Computed values

- orthorhombic La$_3$InO$_6$ (lanthanum indium oxide) [Cmc2$_1$], magnesium incorporated on the indium sublattice (Mg$_\text{In}$): r2SCAN with HSE06 band edges number of unpaired electrons (q = +1) 0.00, number of unpaired electrons (q = 0) 1, number of unpaired electrons (q = -1) 0.00
- monoclinic ordered CaSe$_{0.2}$S$_{0.8}$ [C2/m], native sulfur interstitial (S$_\text{i}$): r2SCAN with HSE06 band edges number of unpaired electrons (q = +1) 1, number of unpaired electrons (q = 0) 0.00, number of unpaired electrons (q = -2) 0.00
- parascandolaite (KMgF$_3$), native fluorine interstitial (F$_\text{i}$): r2SCAN with HSE06 band edges number of unpaired electrons (q = 0) 1, number of unpaired electrons (q = -1) 0.00
- MgMoO4·H2O [P-1], Al on Mg's site: r2SCAN with HSE06 band edges (remark: further charges may be stable) number of unpaired electrons (q = +1) 0.00, number of unpaired electrons (q = 0) 1
- monoclinic C$_{14}$H$_{14}$BrNO$_5$ [P2$_1$], fluorine incorporated on the oxygen sublattice (F$_\text{O}$), site 2a at 0.46 0.91 0.18: r2SCAN+rVV10 with HSE06 band edges number of unpaired electrons (q = +1) 0.00, number of unpaired electrons (q = 0) 1, number of unpaired electrons (q = -1) 0.00
- orthorhombic LiNb$_3$O$_8$ (lithium niobium oxide) [Cmcm], fluorine incorporated on the oxygen sublattice (F$_\text{O}$), site 4c at 0 0.92 0.25: r2SCAN with HSE06 band edges (remark: further charges may be stable) number of unpaired electrons (q = +1) 0.00, number of unpaired electrons (q = 0) 1
- monoclinic Y$_2$OS$_2$ [P2$_1$/c], oxygen vacancy defect (v$_\text{O}$): r2SCAN with HSE06 band edges (remark: further charges may be stable) number of unpaired electrons (q = +2) 0.00, number of unpaired electrons (q = +1) 1, number of unpaired electrons (q = 0) 0.00
- tetragonal CdGeN$_2$ [I$\bar{4}$2d], nitrogen vacancy defect (v$_\text{N}$): r2SCAN with HSE06 band edges number of unpaired electrons (q = +3) 0.00, number of unpaired electrons (q = +2) 1, number of unpaired electrons (q = +1) 0.00
- orthorhombic K$_2$CdO$_2$ (potassium cadmium oxide) [Pbcn], potassium vacancy defect (v$_\text{K}$): r2SCAN with HSE06 band edges (remark: further charges may be stable) number of unpaired electrons (q = 0) 1, number of unpaired electrons (q = -1) 0.00
- Mg3Nb2O8 [Cmce], O vacancy, site 8f at 0 0.24 0.23: r2SCAN with HSE06 band edges (remark: further charges may be stable) number of unpaired electrons (q = +2) 0.00, number of unpaired electrons (q = +1) 1, number of unpaired electrons (q = 0) 0.00, number of unpaired electrons (q = -1) 1
- Ca2HfO4 [Pbam], Al on Hf's site: r2SCAN with HSE06 band edges number of unpaired electrons (q = +1) 0.00, number of unpaired electrons (q = 0) 1, number of unpaired electrons (q = -1) 0.00
- aragonite-type PrBO$_3$, beryllium incorporated on the boron sublattice (Be$_\text{B}$): r2SCAN with HSE06 band edges number of unpaired electrons (q = +1) 0.00, number of unpaired electrons (q = 0) 1, number of unpaired electrons (q = -1) 0.00
- rock-salt MgS [Fm-3m], N on S's site: r2SCAN with HSE06 band edges number of unpaired electrons (q = +2) 1, number of unpaired electrons (q = +1) 0.00, number of unpaired electrons (q = 0) 1, number of unpaired electrons (q = -1) 0.00
- rhombohedral CoBO$_3$ [R$\bar{3}$c], oxygen vacancy defect (v$_\text{O}$): r2SCAN with HSE06 band edges number of unpaired electrons (q = +2) 0.00, number of unpaired electrons (q = +1) 3, number of unpaired electrons (q = 0) 2, number of unpaired electrons (q = -1) 3
- orthorhombic Ba$_2$OSe [Pmn2$_1$], oxygen vacancy defect (v$_\text{O}$): r2SCAN+rVV10 with HSE06 band edges (remark: further charges may be stable) number of unpaired electrons (q = +2) 0.00, number of unpaired electrons (q = +1) 1, number of unpaired electrons (q = 0) 0.00
- natrotantite (Na$_2$Ta$_4$O$_{11}$), oxygen vacancy defect (v$_\text{O}$), site 36f at 0.03 0.28 0.53: r2SCAN with HSE06 band edges (remark: further charges may be stable) number of unpaired electrons (q = +2) 0.00, number of unpaired electrons (q = +1) 1, number of unpaired electrons (q = 0) 0.00